DFT results

gadolinium silver silicide (GdAg2Si2) in I4/mmm by DFT (r2SCAN) -> volume dependence of the magnetic moment, ∂ln m/∂ln V 0.01, bulk modulus (K) 104 GPa